First-principles data

monoclinic gallium sesquioxide, Sr_Ga defect, charge +2, spin 3/2, on the Ga site with 6 O at a mean 2.00 Å, about Cs symmetry, nucleus: Ga with 4 O at 1.81 to 1.87 Å, 3.89 Å from the atom with the most spin, mean of 2 alike
functional: r²SCAN on HSE06 geometries
remark: a lower, rearranged state exists; a state with opposed spins is lower; the ground state is unsure; the isotropic part lacks core polarization; in a test radical the isotropic part was over 25% off the all-electron value
isotropic ⁶⁹Ga hyperfine coupling a: -19.9 MHz
axial ⁶⁹Ga hyperfine coupling b (A∥ = a + 2b): -0.32 MHz

amorphous In-Ga-Zn oxide (In:Ga:Zn = 5:1:3), In atom (bonded to 5 O; to 6 O without the defect; 2.05 Å from the defect) at an O vacancy (charge 0; the missing O was bonded to 2 In and 2 Zn; nearest metals Zn at 1.5 Å, In at 1.9 Å, In at 2.0 Å, Zn at 2.9 Å and Zn at 3.5 Å)
functional: LAK on r²SCAN geometries
remark: such values missed their lab check, which had only other elements; a learned potential made the glass; the structure isn't a minimum in HSE06
quadrupole coupling C_Q of ¹¹⁵In: -155 MHz

amorphous mixed oxide of indium, gallium and zinc in the atomic proportions 1:2:1, O atom (bonded to 3 Ga; 2.70 Å from the defect) at an O vacancy (charge +2; the missing O was bonded to 1 In and 2 Ga; nearest metals Ga at 2.1 Å, Ga at 2.3 Å, In at 3.2 Å, In at 3.4 Å and Ga at 3.5 Å)
functional: r²SCAN
remark: not checked against measurements; a learned potential made the glass; the structure isn't a minimum in HSE06; includes a lasting rearrangement of the glass; without the cell's charged background, about 0.2 eV higher per unit of positive charge; with the core hole its sign may differ
initial-state O 1s binding-energy shift (relative to its element's mean in the defect-free film): 0.40 eV
initial-state O 1s binding-energy shift (relative to the same atom without the defect): 0.34 eV

boron and lanthanum co-doped zinc blende AlN, 12.5 at.% B and 12.5 at.% La on the cation sublattice, no applied stress, one SQS realization with cell contents Al36B6La6N48
functional: HSE06 on r²SCAN+rVV10 geometries
remark: this method missed its lab check
computed band gap (counting any defect levels): 3.32 eV

α-AlF3(01-12) at the hexacoordinated surface site, reaction AlCl2* + F* + SiCl4(g) → AlCl3* + SiFCl3(g) at a top Al atom (originally bonded to 6 F), periodic surface cell, 1.92 nm² in area
functional: RPBE//r²SCAN+rVV10
remark: not checked against measurements; a state may be metastable
reaction energy of the ligand's uptake: 0.58 eV

ScF3(100) (5-fold-coordinated site), reaction Sc(CH3COO)* + 2 F* → Sc vacancy + ScF2(CH3COO)(g) at a top Sc atom (originally bonded to 5 F), periodic surface cell, 1.62 nm² in area
functional: r²SCAN+rVV10
remark: not checked against measurements; includes a rearrangement of the surface; the vacancy's form may be peculiar to r2SCAN+rVV10
desorption energy of the etch product: 5.77 eV

OH adlayer on Al-terminated D0₂₃ ZrAl3(110), slab area 1.47 × 10⁻¹⁴ cm² per cell
functional: RPBE//rev-vdW-DF2
remark: not checked against measurements; the surface itself rearranges
mean formation energy per adsorbate (10.2 per nm², against H2O(g) and H2(g)): -1.08 eV
mean formation energy per adsorbate (12.2 per nm², against H2O(g) and H2(g)): -1.05 eV
mean formation energy per adsorbate (14.3 per nm², against H2O(g) and H2(g)): -1.01 eV
mean formation energy per adsorbate (16.3 per nm², against H2O(g) and H2(g)): -0.97 eV

a single Mo adatom on Au(111) under 3% of biaxial tension
functional: r²SCAN+rVV10
remark: not checked against measurements; the adatom is metastable, as it's lower once it enters or rearranges the surface; functionals disagree on its spin
hopping diffusion barrier in the easiest direction: 0.080 eV

calcium and hafnium co-doped zinc blende Al0.67Sc0.33N, 4.17 at.% Ca and 4.17 at.% Hf on the cation sublattice, no applied stress, one SQS realization with cell contents Al28Sc16Hf2Ca2N48
functional: PBEsol
remark: not checked against measurements
energy relative to the wurtzite phase: 120.6 meV per formula unit

a shorted capacitor of wurtzite AlN (0001) between TaC(110) electrodes, 8 cation planes thick, rock-salt TaC strained to fit the film, abrupt single-domain model
functional: r²SCAN+rVV10
remark: not checked against measurements
lower principal strain of the electrode to fit the film (positive if tensile): -1.5 %
higher principal strain of the electrode to fit the film (positive if tensile): 0.5 %

α-SiO2 (cristobalite) (101) functionalized with 4.9 NH2 groups per nm², etch step (*O)SiF3 + HF(g) → *OH + SiF4(g) (HF breaking the last Si-O back bond; once the site has reacted with 2 HF), simulation box with 1.63 nm² in-plane area
functional: transition-state theory on rev-vdW-DF2//r²SCAN+rVV10
remark: r2SCAN+rVV10 missed its lab check on barriers; the surface is metastable, as it has a lower form
log10 of the rate of crossing the barrier in s⁻¹ (from the gas at 1 Torr, per free site, 250 °C): -1.0
log10 of the rate of crossing the barrier in s⁻¹ (from the gas at 1 Torr, per free site, 600 °C): 0.2
log10 of the rate constant of crossing the barrier in s⁻¹ (from the adsorbed state, 25 °C): -5.3
log10 of the rate constant of crossing the barrier in s⁻¹ (from the adsorbed state, 250 °C): 2.3
log10 of the rate constant of crossing the barrier in s⁻¹ (from the adsorbed state, 600 °C): 6.4

rock-salt magnesium monoxide, (F_O + N_O) complex, charge +1, spin 1/2, about C2 symmetry, nucleus: Mg with 4 O at 2.02 to 2.10 Å, 1 N at 2.10 Å and 1 F at 2.25 Å, 2.1 Å from the atom with the most spin, mean of 2 alike
functional: HSE06
remark: the isotropic part lacks core polarization
isotropic ²⁵Mg hyperfine coupling a: 3.01 MHz
axial ²⁵Mg hyperfine coupling b (A∥ = a + 2b): -0.38 MHz

rutile germanium(IV) oxide, chlorine–vacancy pair moving on the oxygen sublattice, path: the lowest for long-range travel, charge +3
functional: PBEsol
remark: the pair may not be bound; a rival form or path lies close; not checked against measurements
migration volume (positive if pressure raises the barrier): 1.7 Å³
slope of the migration barrier with tensile biaxial strain in the (001) plane: -16 meV/%
slope of the migration barrier with tensile strain under uniaxial stress along [100] (minimum over orientations): -38 meV/%
slope of the migration barrier with tensile strain under uniaxial stress along [100] (maximum over orientations): 30 meV/%

initially bare (1-102) surface of α-Al2O3 after O → 2 F exchange at 0.8 O sites per nm², reaction O(surface) + 2 HF(g) → 2 F(surface) + H2O(g), periodic surface cell, 1.22 nm² in area
functional: RPBE//r²SCAN+rVV10
remark: not checked against measurements
mean reaction energy (from zero up to this coverage): -1.80 eV

glassy Hf2Si2O5N2, reaction Hf-O + H2 → Hf-H + H-O of one molecule with one Hf-O bond, for one typical 2.11 Å bond joining the target Hf (neighbors: 4 O, 2 N) to the leaving O (neighbors: 1 Si, 2 Hf, angles to this bond 97° and 100°)
functional: PBE0-D3(BJ) on r²SCAN+rVV10 geometries
remark: a learned potential made the glass
computed gap of the cell at Γ (before the molecule comes): 4.96 eV
computed gap of the cell at Γ (with the molecule beside it, before it reacts): 5.17 eV
computed gap of the cell at Γ (at the transition state): 5.06 eV

gaseous MnCp(CO)2(NCMe), name: (acetonitrile)dicarbonyl(cyclopentadienyl)manganese
functional: binary-encounter-Bethe (BEB) theory on G0W0 levels//ωB97X-D3(BJ)
remark: not checked against measurements
peak total electron-impact ionization cross section: 30.2 Å²
electron energy at the peak of the ionization cross section: 81 eV